First-principles data

When a V$_{O}^{0}$ center in Sr$_{6}$YAl(BO$_{3}$)$_{6}$ in R$\bar{3}$ is calculated with r²SCAN, the change of the net moment by a vacancy is 0.00 μB.
We ran r2SCAN+U on a V$_{Mn}^{0}$ center in cesium tetrafluoromanganate(II) in I4/mmm and found that its change of the net moment by a vacancy is 3 μB.